| formula | case | method | remark | initial-state ΔBE(O 1s) vs. the O mean in the defect-free film [eV] | O 1s binding energy shift without final-state effects, relative to the same atom in the absence of the defect [eV] |
|---|---|---|---|---|---|
| InGaZnO4 in the amorphous phase | O atom (bonded to 1 Ga and 2 Zn; 3.22 Å from the defect) at interstitial H (charge +1; as a hydroxyl; nearest metals Zn at 2.4 Å, Ga at 2.5 Å, In at 2.8 Å, In at 2.9 Å and Zn at 2.9 Å) | r²SCAN | not checked against measurements; a learned potential made the glass; includes a lasting rearrangement of the glass; without the cell's charged background, about 0.2 eV higher per unit of positive charge; with the core hole its sign may differ | -0.19 | 0.02 |